Simulation summary

* Si(100)-(2×1), with one F on each dimer atom, surface Si atom (bonded to 3 Si, and to C of the adsorbate; 1.5 Å below the adsorbate-free surface's top heavy atom) beside reacted GaEt3 (split into C4H10FGa (with F from the slab, with no bond to the surface) and C2H5 (on Si)), coverage 0.85 per nm²: HSE06 ΔSCF on r²SCAN+rVV10 geometries (remark: its lab check passed, but had no case like this; other products may be lower) Si 2p3/2 core-level binding energy (CLBE, from the surface's pre-adsorption vacuum level, aligned to one measured peak) 105.81 eV, XPS chemical shift of Si 2p3/2 from the substrate component 0.09 eV